| crystal | case | functional | remark | stable charge state at the VBM of amorphous InGaZnO4 [e] | thermodynamically stable charge state for EF at the a-InGaZnO4 CBM [e] |
|---|---|---|---|---|---|
| an O vacancy with 2 N in place of 2 O beside it near the interface of amorphous Al2O3 on amorphous InGaZnO4 | 0.2 Å into the amorphous InGaZnO4 from interface 1 | r2SCAN | one site in one model; shallow levels aren't counted; involves a charge at which two N have bonded as N2 or its anion; the defect moves or rebonds away from this site; includes a wider rearrangement of the stack; its depth differs with its charge | 6 | 3 |
| copper on the gallium site near the interface of a-SiO2 on a-InGaZnO4 | 2.8 Å into the a-InGaZnO4 from interface 1 | HSE06 | one site in one model; shallow levels aren't counted; includes a wider rearrangement of the stack | 2 | -1 |